Y₂GeCl₂ (space group R3̄m, #166) | r2SCAN+D4 | magnetic moment: 0.00 μB/atom
CaLaC (space group R3m) | r²SCAN | magnetic moment: 0.00 μB/atom